DFT results

* reaction Si(CH3)2(N(C(CH3)(NCH3))(CH3))* → Me-amd* + Si(CH3)2* on Ru(0001), Me-amd: N,N'-dimethylacetamidinate: harmonic transition-state theory on r2SCAN+rVV10//rev-vdW-DF2 (remark: the same calculation in rev-vdW-DF2 missed its lab check on barriers) base-10 logarithm of the forward reaction rate constant in s⁻¹ at 200 °C 9.8, base-10 logarithm of the forward reaction rate constant in s⁻¹ at 300 °C 10.6, base-10 logarithm of the forward reaction rate constant in s⁻¹ at 400 °C 11.1, log10 of the site-normalized backward rate constant in s⁻¹ at unit coverages, 300 °C 6.1
* the reaction HCOOH* → HCOO* + H* on Mo(110) precovered with 1.7 PhEt per nm², 1.75 nm² cell, PhEt: ethylbenzene: harmonic transition-state theory on optB88-vdW//rev-vdW-DF2 (remark: the same calculation in rev-vdW-DF2 missed its lab check on clean surfaces' barriers; the search may have missed a lower arrangement of the layer) base-10 logarithm of the forward reaction rate constant in s⁻¹ at 200 °C 7.8, base-10 logarithm of the forward reaction rate constant in s⁻¹ at 300 °C 8.7, base-10 logarithm of the forward reaction rate constant in s⁻¹ at 400 °C 9.4, log10 of the site-normalized backward rate constant in s⁻¹ at unit coverages, 300 °C -2.7